Calculated properties

Formula, Symmetry, Case, Functional, Remark, Result
tilasite (AsCaFMgO4), -, electrons as charge carriers, HSE06+SOC, -, "S (300 K, doping 1e+18 cm⁻³) -397 μV K⁻¹; S (300 K, doping 1e+19 cm⁻³) -207 μV K⁻¹; S (300 K, doping 1e+20 cm⁻³) -66 μV K⁻¹"
AgMg2InSe4, I-42m, holes, HSE06+SOC, -, "S (300 K, doping 1e+18 cm⁻³) 562 μV K⁻¹; S (300 K, doping 1e+19 cm⁻³) 366 μV K⁻¹; S (300 K, doping 1e+20 cm⁻³) 187 μV K⁻¹; S (300 K, doping 1e+21 cm⁻³) 73 μV K⁻¹"
S2Sn, No. 166, electrons as charge carriers, r2SCAN+SOC, -, "S (300 K, doping 1e+18 cm⁻³) -568 μV K⁻¹; S (300 K, doping 1e+19 cm⁻³) -371 μV K⁻¹; S (300 K, doping 1e+20 cm⁻³) -184 μV K⁻¹; S (300 K, doping 1e+21 cm⁻³) -45 μV K⁻¹"
F3HgK, No. 221, free holes, HSE06+SOC, -, "S (300 K, doping 1e+18 cm⁻³) 675 μV K⁻¹; S (300 K, doping 1e+19 cm⁻³) 477 μV K⁻¹; S (300 K, doping 1e+20 cm⁻³) 278 μV K⁻¹; S (300 K, doping 1e+21 cm⁻³) 87 μV K⁻¹"
AsNdPd, No. 194, electrons as charge carriers, r2SCAN+SOC, "The undoped crystal's own electrons and holes change the coefficient by 10 μV/K or more up to 10²¹ per cm³ at 300 K, up to 10²¹ at 600 K and up to 10²¹ at 900 K, and the second set's often at heavier doping and lower temperature too. Those values hang on the overlap, and on giving electrons and holes the same relaxation time. r2SCAN can close a real gap. In the DFT code and without spin-orbit coupling, HSE06 gives these bands no gap", "S (300 K, doping 1e+18 cm⁻³) -8 μV K⁻¹; S (300 K, doping 1e+19 cm⁻³) -8 μV K⁻¹; S (300 K, doping 1e+20 cm⁻³) -9 μV K⁻¹; S (300 K, doping 1e+21 cm⁻³) -19 μV K⁻¹"
AgBO2, No. 15, free holes, r2SCAN+SOC, -, "S (300 K, doping 1e+18 cm⁻³) 654 μV K⁻¹; S (300 K, doping 1e+19 cm⁻³) 456 μV K⁻¹; S (300 K, doping 1e+20 cm⁻³) 262 μV K⁻¹; S (300 K, doping 1e+21 cm⁻³) 101 μV K⁻¹"
ordered Cd0.8Zn0.2S, No. 160, electrons as charge carriers, HSE06+SOC, -, "S (300 K, doping 1e+18 cm⁻³) -274 μV K⁻¹; S (300 K, doping 1e+19 cm⁻³) -107 μV K⁻¹; S (300 K, doping 1e+20 cm⁻³) -30 μV K⁻¹"
CdC5ONH5Cl2, C2/c, holes, HSE06+SOC, -, "S (300 K, doping 1e+18 cm⁻³) 693 μV K⁻¹; S (300 K, doping 1e+19 cm⁻³) 495 μV K⁻¹; S (300 K, doping 1e+20 cm⁻³) 299 μV K⁻¹; S (300 K, doping 1e+21 cm⁻³) 113 μV K⁻¹"
Bi2Cu2O2TeSe, P4mm, electrons, r2SCAN+SOC, "The undoped crystal's own electrons and holes change the coefficient by 10 μV/K or more up to 10¹⁹ per cm³ at 300 K, up to 10²⁰ at 600 K and up to 10²⁰ at 900 K, and the second set's often at heavier doping and lower temperature too. Those values, of which some even have their sign reversed, hang on the gap, and on giving electrons and holes the same relaxation time. r2SCAN usually makes a gap too narrow. HSE06 gives these bands a gap of 0.25 eV", "S (300 K, doping 1e+18 cm⁻³) 14 μV K⁻¹; S (300 K, doping 1e+19 cm⁻³) -24 μV K⁻¹; S (300 K, doping 1e+20 cm⁻³) -59 μV K⁻¹; S (300 K, doping 1e+21 cm⁻³) -38 μV K⁻¹"
Sr3BiAs, Pmmn, electrons, HSE06+SOC, -, "S (300 K, doping 1e+18 cm⁻³) -303 μV K⁻¹; S (300 K, doping 1e+19 cm⁻³) -172 μV K⁻¹; S (300 K, doping 1e+20 cm⁻³) -87 μV K⁻¹; S (300 K, doping 1e+21 cm⁻³) -61 μV K⁻¹"
AlCs3Ge2O7, No. 15, electrons as charge carriers, r2SCAN+SOC, -, "S (300 K, doping 1e+18 cm⁻³) -383 μV K⁻¹; S (300 K, doping 1e+19 cm⁻³) -195 μV K⁻¹; S (300 K, doping 1e+20 cm⁻³) -59 μV K⁻¹"
CaO6SiTe, No. 149, electrons as charge carriers, HSE06+SOC, -, "S (300 K, doping 1e+18 cm⁻³) -419 μV K⁻¹; S (300 K, doping 1e+19 cm⁻³) -228 μV K⁻¹; S (300 K, doping 1e+20 cm⁻³) -77 μV K⁻¹"
Cl6Cs2LiSc, No. 166, free holes, HSE06+SOC, -, "S (300 K, doping 1e+18 cm⁻³) 628 μV K⁻¹; S (300 K, doping 1e+19 cm⁻³) 432 μV K⁻¹; S (300 K, doping 1e+20 cm⁻³) 253 μV K⁻¹; S (300 K, doping 1e+21 cm⁻³) 144 μV K⁻¹"
PbFCl-type CaClH, No. 129, electrons as charge carriers, r2SCAN+SOC, -, "S (300 K, doping 1e+18 cm⁻³) -447 μV K⁻¹; S (300 K, doping 1e+19 cm⁻³) -253 μV K⁻¹; S (300 K, doping 1e+20 cm⁻³) -93 μV K⁻¹; S (300 K, doping 1e+21 cm⁻³) -23 μV K⁻¹"
AuNa2Sb, No. 63, electrons as charge carriers, r2SCAN+SOC, "The undoped crystal's own electrons and holes change the coefficient by 10 μV/K or more up to 10¹⁸ per cm³ at 600 K and up to 10¹⁹ at 900 K, and the second set's often at heavier doping and lower temperature too. Those values hang on the gap, and on giving electrons and holes the same relaxation time. r2SCAN usually makes a gap too narrow. HSE06 gives these bands a gap of 0.53 eV", "S (300 K, doping 1e+18 cm⁻³) -376 μV K⁻¹; S (300 K, doping 1e+19 cm⁻³) -194 μV K⁻¹; S (300 K, doping 1e+20 cm⁻³) -74 μV K⁻¹"
Rb3MgH5, I4/mcm, electrons, r2SCAN+SOC, -, "S (300 K, doping 1e+18 cm⁻³) -578 μV K⁻¹; S (300 K, doping 1e+19 cm⁻³) -381 μV K⁻¹; S (300 K, doping 1e+20 cm⁻³) -194 μV K⁻¹; S (300 K, doping 1e+21 cm⁻³) -59 μV K⁻¹"
BeGeN2, No. 122, free holes, HSE06+SOC, -, "S (300 K, doping 1e+18 cm⁻³) 601 μV K⁻¹; S (300 K, doping 1e+19 cm⁻³) 404 μV K⁻¹; S (300 K, doping 1e+20 cm⁻³) 220 μV K⁻¹; S (300 K, doping 1e+21 cm⁻³) 81 μV K⁻¹"
O8SeTi3, No. 1, free holes, HSE06+SOC, -, "S (300 K, doping 1e+18 cm⁻³) 694 μV K⁻¹; S (300 K, doping 1e+19 cm⁻³) 496 μV K⁻¹; S (300 K, doping 1e+20 cm⁻³) 300 μV K⁻¹; S (300 K, doping 1e+21 cm⁻³) 118 μV K⁻¹"
α-BeH2, -, electrons as charge carriers, r2SCAN+SOC, -, "S (300 K, doping 1e+18 cm⁻³) -463 μV K⁻¹; S (300 K, doping 1e+19 cm⁻³) -268 μV K⁻¹; S (300 K, doping 1e+20 cm⁻³) -103 μV K⁻¹; S (300 K, doping 1e+21 cm⁻³) -45 μV K⁻¹"
Bi2O4Zn, No. 12, electrons as charge carriers, HSE06+SOC, -, "S (300 K, doping 1e+18 cm⁻³) -484 μV K⁻¹; S (300 K, doping 1e+19 cm⁻³) -290 μV K⁻¹; S (300 K, doping 1e+20 cm⁻³) -117 μV K⁻¹; S (300 K, doping 1e+21 cm⁻³) -26 μV K⁻¹"
spinel CdIn2O4, Fd-3m, electrons, HSE06+SOC, -, "S (300 K, doping 1e+18 cm⁻³) -303 μV K⁻¹; S (300 K, doping 1e+19 cm⁻³) -128 μV K⁻¹; S (300 K, doping 1e+20 cm⁻³) -34 μV K⁻¹"
alpha-AlCaF5, -, free holes, HSE06+SOC, "The holes are so heavy that they may hop rather than move in bands, which the calculation assumes", "S (300 K, doping 1e+18 cm⁻³) 762 μV K⁻¹; S (300 K, doping 1e+19 cm⁻³) 564 μV K⁻¹; S (300 K, doping 1e+20 cm⁻³) 368 μV K⁻¹; S (300 K, doping 1e+21 cm⁻³) 186 μV K⁻¹"
α-Mg3Sb2, -, electrons as charge carriers, r2SCAN+SOC, "The undoped crystal's own electrons and holes change the coefficient by 10 μV/K or more up to 10¹⁸ per cm³ at 600 K and up to 10¹⁹ at 900 K, and the second set's often at heavier doping and lower temperature too. Those values hang on the gap, and on giving electrons and holes the same relaxation time. r2SCAN usually makes a gap too narrow. HSE06 gives these bands a gap of 0.48 eV", "S (300 K, doping 1e+18 cm⁻³) -497 μV K⁻¹; S (300 K, doping 1e+19 cm⁻³) -302 μV K⁻¹; S (300 K, doping 1e+20 cm⁻³) -128 μV K⁻¹; S (300 K, doping 1e+21 cm⁻³) -41 μV K⁻¹"
N3WY, No. 15, free holes, r2SCAN+SOC, -, "S (300 K, doping 1e+18 cm⁻³) 542 μV K⁻¹; S (300 K, doping 1e+19 cm⁻³) 345 μV K⁻¹; S (300 K, doping 1e+20 cm⁻³) 157 μV K⁻¹; S (300 K, doping 1e+21 cm⁻³) 50 μV K⁻¹"
BiInO3, No. 161, electrons as charge carriers, r2SCAN+SOC, -, "S (300 K, doping 1e+18 cm⁻³) -638 μV K⁻¹; S (300 K, doping 1e+19 cm⁻³) -441 μV K⁻¹; S (300 K, doping 1e+20 cm⁻³) -249 μV K⁻¹; S (300 K, doping 1e+21 cm⁻³) -98 μV K⁻¹"
Ba2O7Ta2, No. 74, free holes, HSE06+SOC, -, "S (300 K, doping 1e+18 cm⁻³) 667 μV K⁻¹; S (300 K, doping 1e+19 cm⁻³) 469 μV K⁻¹; S (300 K, doping 1e+20 cm⁻³) 276 μV K⁻¹; S (300 K, doping 1e+21 cm⁻³) 103 μV K⁻¹"
As5Co5Ta4, No. 82, electrons as charge carriers, r2SCAN+SOC, "The undoped crystal's own electrons and holes change the coefficient by 10 μV/K or more up to 10¹⁸ per cm³ at 900 K, and the second set's often at heavier doping and lower temperature too. Those values hang on the gap, and on giving electrons and holes the same relaxation time. r2SCAN usually makes a gap too narrow. HSE06 gives these bands a gap of 1.81 eV", "S (300 K, doping 1e+18 cm⁻³) -707 μV K⁻¹; S (300 K, doping 1e+19 cm⁻³) -509 μV K⁻¹; S (300 K, doping 1e+20 cm⁻³) -311 μV K⁻¹; S (300 K, doping 1e+21 cm⁻³) -125 μV K⁻¹"
B4Y, No. 127, electrons as charge carriers, HSE06+SOC, -, "S (300 K, doping 1e+18 cm⁻³) 2 μV K⁻¹; S (300 K, doping 1e+19 cm⁻³) 2 μV K⁻¹; S (300 K, doping 1e+20 cm⁻³) 3 μV K⁻¹; S (300 K, doping 1e+21 cm⁻³) -2 μV K⁻¹"
BiInS2, No. 12, electrons as charge carriers, r2SCAN+SOC, "The undoped crystal's own electrons and holes change the coefficient by 10 μV/K or more up to 10²⁰ per cm³ at 300 K, up to 10²⁰ at 600 K and up to 10²¹ at 900 K, and the second set's often at heavier doping and lower temperature too. Those values, of which some even have their sign reversed, hang on the overlap, and on giving electrons and holes the same relaxation time. r2SCAN can close a real gap. HSE06 gives these bands no gap", "S (300 K, doping 1e+18 cm⁻³) 15 μV K⁻¹; S (300 K, doping 1e+19 cm⁻³) 15 μV K⁻¹; S (300 K, doping 1e+20 cm⁻³) 11 μV K⁻¹; S (300 K, doping 1e+21 cm⁻³) -39 μV K⁻¹"
Br3Pr, No. 176, free holes, r2SCAN+SOC, -, "S (300 K, doping 1e+18 cm⁻³) 606 μV K⁻¹; S (300 K, doping 1e+19 cm⁻³) 410 μV K⁻¹; S (300 K, doping 1e+20 cm⁻³) 229 μV K⁻¹; S (300 K, doping 1e+21 cm⁻³) 89 μV K⁻¹"
TiP2S6, Fdd2, electrons, r2SCAN+SOC, "The undoped crystal's own electrons and holes change the coefficient by 10 μV/K or more up to 10¹⁸ per cm³ at 900 K, and the second set's often at heavier doping and lower temperature too. Those values hang on the gap, and on giving electrons and holes the same relaxation time. r2SCAN usually makes a gap too narrow. HSE06 gives these bands a gap of 2.37 eV", "S (300 K, doping 1e+18 cm⁻³) -705 μV K⁻¹; S (300 K, doping 1e+19 cm⁻³) -507 μV K⁻¹; S (300 K, doping 1e+20 cm⁻³) -310 μV K⁻¹; S (300 K, doping 1e+21 cm⁻³) -123 μV K⁻¹"
Mg4B6O12S, I-43m, electrons, r2SCAN+SOC, -, "S (300 K, doping 1e+18 cm⁻³) -406 μV K⁻¹; S (300 K, doping 1e+19 cm⁻³) -215 μV K⁻¹; S (300 K, doping 1e+20 cm⁻³) -70 μV K⁻¹"